Simulation summary

We ran vdW-DF2 on Al1 As2 Ga2 N1 (space group P3m1, #156) and found that its ΔE_f is -0.21 eV per atom. When As3 B3 In1 Sb1 (space group P1, #1) is calculated with DFT (PBEsol), the ΔE_f is 0.26 eV per atom. We ran SevenNet-l3i5+D3(BJ) (machine-learned potential) on CaSn2ZnO4 (space group Imm2) and found that its ΔE_f is -1.62 eV per atom. When Ag2TiBr6 (space group R-3) is calculated with rev-vdW-DF2, the ΔE_f is -1.00 eV per atom. We ran MACE-MPA-0 (machine-learned potential) on Al6 As7 B1 (space group R3m, #160) and found that its ΔE_f is -0.32 eV per atom. We ran rev-vdW-DF2 on Nb1 Pt2 S8 Sn1 (space group C2/m, #12) (remark: doubtful: it includes the strain energy of another functional's geometry) and found that its ΔE_f is -0.63 eV per atom. When Co2 Hf1 Zn2 Zr1 (space group Amm2, #38) is calculated with rMS-RPBEl (remark: doubtful: it includes the strain energy of another functional's geometry), the ΔE_f is -0.36 eV per atom. We ran r2SCAN meta-GGA on Mn3 Ru4 Zn1 (space group R-3m, #166) (remark: doubtful) and found that its ΔE_f is -0.10 eV per atom. We ran DFT (PBEsol) on Al2 Co1 Hf2 Ir2 Ni1 (space group P-4m2, #115) and found that its ΔE_f is -0.81 eV per atom. We ran PET-MAD-S 1.6 (machine-learned potential) on F1 Li1 Pb1 Se1 (space group P4/nmm, #129) and found that its ΔE_f is -1.66 eV per atom. We ran MS1 on O6 Pb2 Sn1 Zr1 (space group Pmm2, #25) (remark: doubtful: it includes the strain energy of another functional's geometry) and found that its ΔE_f is -2.00 eV per atom. When Al1 Ga6 Mg1 (space group P4/mmm, #123) is calculated with DFT (PBEsol), the ΔE_f is -0.03 eV per atom. We ran SevenNet-0 (machine-learned potential) on gallium tantalate (space group Immm, #71) and found that its ΔE_f is -2.41 eV per atom. When Hf1 Se6 Zr5 (space group P-62m, #189) is calculated with r2SCAN+D3(BJ), the ΔE_f is -1.18 eV per atom. When Hg1 Mg1 O6 Sn2 (space group R3, #146) is calculated with HSE06 hybrid DFT, the ΔE_f is -1.62 eV per atom. When Sr3Ca3As4P2 (space group P-62m) is calculated with DFT (PBEsol), the ΔE_f is -1.08 eV per atom. When Al1 Se2 (space group P1, #1) is calculated with OFR2 (remark: doubtful: it includes the strain energy of another functional's geometry), the ΔE_f is -0.66 eV per atom. When Cu1 Ni1 Sr1 Zn1 (space group R3m, #160) is calculated with DFT (PBEsol), the ΔE_f is -0.15 eV per atom. We ran r2SCAN meta-GGA on As2 Ga3 P2 Sb1 (space group Cm, #8) and found that its ΔE_f is -0.18 eV per atom. When AuCuTe (space group Cmcm) is calculated with MACE-MPA-0 (machine-learned potential), the ΔE_f is -0.01 eV per atom. We ran rev-vdW-DF2 on B2 Ga2 N3 P1 (space group R3m, #160) and found that its ΔE_f is -0.44 eV per atom. When NiRuAl3 (space group Cmmm) is calculated with DFT (PBEsol), the ΔE_f is -0.57 eV per atom. We ran HSE06 hybrid DFT on Y2ScGaN4 (space group Fmmm) and found that its ΔE_f is -1.39 eV per atom. We ran DFT-LDA on Ga2 Ni1 P3 (space group Cm, #8) and found that its ΔE_f is -0.22 eV per atom. When Ba2ZrPbO6 (space group C2/m) is calculated with SevenNet-0 (machine-learned potential), the ΔE_f is -2.51 eV per atom. When Ba2 O8 Os3 (space group C2/m, #12) is calculated with DFT (PBEsol), the ΔE_f is -1.53 eV per atom. When Ir1 Mo2 O6 (space group P-3m1, #164) is calculated with DFT (PBEsol) (remark: not the ground state), the ΔE_f is -1.28 eV per atom. We ran LAK on NaC (space group Immm) (remark: doubtful: it includes the strain energy of another functional's geometry) and found that its ΔE_f is 0.01 eV per atom. Measurements on Na2C2 (I41/acd) find a formation enthalpy of 17.2 kJ/mol, or 0.0446 eV/atom. We ran PET-MAD-S 1.6 (machine-learned potential) on C2 Nb1 Ta1 (space group P-3m1, #164) and found that its ΔE_f is -0.60 eV per atom. When Ni1 Sn8 (space group P-62m, #189) is calculated with DFT (PBEsol), the ΔE_f is -0.07 eV per atom. When Cl1 Ru1 Te1 (space group P1, #1) is calculated with PET-MAD-S 1.6 (machine-learned potential) (remark: doubtful: it includes the strain energy of another functional's geometry), the ΔE_f is -0.34 eV per atom. When HfNbSe3Te (space group P3m1) is calculated with r2SCAN+rVV10, the ΔE_f is -1.12 eV per atom.